Computed values

1. InGaZnO<sub>4</sub> (amorphous, low density, 5.24 g/cm³), O vacancy (charge +1; the missing O was bonded to 2 Ga and 1 Zn; nearest metals Ga at 1.8 Å, Ga at 1.8 Å, Zn at 2.2 Å, Ga at 3.2 Å and In at 3.4 Å): HSE (remark: not checked against measurements; a learned potential made the glass) energy measured from the midpoint of the two neighbouring charge states' energies (never thermodynamically stable if positive) 0.92 eV